Within transition-state theory on ωB97M-V//r2SCAN+rVV10 (no better than guessing on published processes), the initial uptake of bis(2,4-dimethylpentadienyl)ruthenium with no inhibitor on amorphous Si3N4 bearing 4.3 NH2 and 4.3 NH nm⁻² compared with amorphous SiO2 bearing 4.1 OH nm⁻² (precursor pressure at the surface 10 Pa) (remark: r2SCAN+rVV10 missed its lab check on sticking probabilities; first steps on ideal surfaces, not a film's selectivity; one patch of a glass that a learned potential made; the limits are for a further step that takes 1 s or no time; the slab has a lower form; this approach missed its lab check on selectivity; uptake on SiO2 is rough) is found to have a log₁₀ of uptake rate on Si3N4 over SiO2 (lower limit, 150 °C) of -13.3 and an upper end of the estimated range of log10 of the Si3N4-to-SiO2 uptake rate ratio at 150 °C of -4.3.

Within HSE06-D3(BJ)//r2SCAN+rVV10, the reaction O-H* + MoCl5 → O-MoCl4* + HCl at a full inhibitor layer of CF3COOH (bound by CF3COOH + OH* → C2O2F3* + H2O; 3.6 per nm²) on a-Al2O3 slab with 7.2 surface OH per nm² (in-plane cell area 1.11 nm²) (remark: not checked against measurements; one patch of a glass that a learned potential made; the slab has a lower form) is found to have a transition-state energy referenced to the reactants at infinite separation of 1.36 eV, a barrier height measured from the adsorbed state of 2.12 eV, a shift of the transition-state energy by the inhibitor, inhibited less uninhibited surface, each at its best site of 2.81 eV, a reaction energy to the adsorbed products, relative to the separated reactants of 0.27 eV and a reaction energy including product desorption, relative to the separated reactants of 0.31 eV.

α-MoSi2 was studied in hybrid DFT (HSE06) (remark: not checked against measurements), where its (ρ₀λ)_a, constant mean free path equals 76.1 ×10⁻¹⁶ Ω m², its ρ₀λ product along c (constant mean free path approximation) equals 66.8 ×10⁻¹⁶ Ω m² and its (ρ₀λ)_avg, average over transport directions, constant mean free path equals 72.7 ×10⁻¹⁶ Ω m².

Within RPBE//rev-vdW-DF2, splitting of Ir(C2H4)Cl2* into co-products IrCl2* and C2H4* on the (111) face of iridium is found to have an activation energy (E_a) relative to the adsorbed reactant state of 0.48 eV.

Within PBEsol + Boltzmann transport with a constant mean free path, MgAuGa (space group P-62m, hexagonal) (at the r2SCAN equilibrium geometry) (remark: the same calculation in r2SCAN missed its lab check; the mean Hall coefficient's sign depends on the scattering that is assumed) is found to have an ordinary low-field Hall coefficient R_H for B ∥ a at 295 K (negative for electrons) of -0.208 ×10⁻¹⁰ m³/C, a low-field ordinary Hall coeff. (295 K, B ∥ c, n-type negative) of -0.139 ×10⁻¹⁰ m³/C and a directionally averaged low-field Hall coefficient R_0 at T = 295 K of -0.185 ×10⁻¹⁰ m³/C.

Within PBE0-D3(BJ)//ωB97X-D3(BJ), gaseous W(NtBu)(NMe2)⁺ (singlet, cation of: (tert-butylimido)(dimethylamido)tungsten) (remark: a ground state's spin is unsure) is found to have a singlet–triplet splitting ΔE_ST (triplet minus singlet, no ZPE) of -0.01 eV.

the gas-phase dissociative ionization e⁻ + B(OMe) → B + OCH3⁺ (rearranged) + 2 e⁻ was studied in PBE0-D3(BJ)//ωB97X-D3(BJ) (remark: not checked against measurements), where its thermochemical reaction threshold ΔE(0 K) equals 13.47 eV.

Within DD-r2SCAN, a Se substitutional on O in InGaZnO4 (space group P2/m, monoclinic) (ordered cation arrangement, O site bonded to 1 Ga and 3 In at 2.15 Å on average, net magnetization 0 μB (q = +4), 1 μB (q = +3)) (remark: it has rearranged away from the named sites; one charge is never the lowest (negative U); an unsure charge correction; such values missed their lab check) is found to have a lattice relaxation energy in charge state +4, starting from the relaxed structure of charge state +3 of 2.21 eV, a S_HR in charge state +4, from the geometry of charge state +3 of 54, a 1D effective phonon energy ħΩ, charge +4, +4/+3 CCD of 39 meV and a 1D effective phonon energy ħΩ, charge +3, +4/+3 CCD of 22 meV.

The etch step (*O)3SiF + HF(g) + H2O(g) → (*O)2SiF2 + *OH + H2O(g) (HF breaking the Si-O back bond, with H2O as the proton's relay) on α-quartz SiO2(10-10) with 7.6 vicinal silanols per nm² (1.31 nm² cell) was studied in r2SCAN+rVV10 (remark: the reference surface relaxed to a lower form), where its new Si–F bond length in the product equals 1.56 Å and its new O–H bond length in the product equals 0.97 Å.

The reaction O-H* + SiMe2(nBu)(NMe2) → O-SiMe2(nBu)* + HNMe2 (SiMe2(nBu)(NMe2) = butyl(dimethylamino)dimethylsilane) on a-HfO2 slab with 6.7 surface OH per nm² (in-plane cell area 1.19 nm²) was studied in rev-vdW-DF2//r2SCAN+rVV10 (remark: r2SCAN+rVV10 missed its lab check on barriers; one patch of a glass that a learned potential made), where its transition-state energy referenced to the reactants at infinite separation equals -0.18 eV.

Within scalar-relativistic MP2, an isolated system of one neutral neon atom and one neutral rhodium atom (lowest state identified, atoms colliding head-on, vs. initial relative kinetic energy) (remark: not checked against measurements) is found to have a minimum interatomic separation R_min in a collision at 10 eV of 1.427 Å, a minimum interatomic separation R_min in a collision at 30 eV of 1.188 Å, a minimum interatomic separation R_min in a collision at 300 eV of 0.689 Å, a minimum interatomic separation R_min in a collision at 1000 eV of 0.4816 Å and a minimum interatomic separation R_min in a collision at 3000 eV of 0.3154 Å.

wurtzite GaN with Er on 25% of the cation sites (stress-free, one quasi-random Ga36Er12N48 cell, uniform polarization reversal through the layered hexagonal structure) was studied in DFT (PBEsol) (remark: not checked against measurements), where its switching barrier E_b equals 284.2 meV per formula unit, its energy of the polarization-reversed state with respect to the starting state, for a fixed dopant arrangement equals 7.6 meV per formula unit and its half of the polarisation reversal 2P_s along the c-axis equals 114.9 μC/cm2.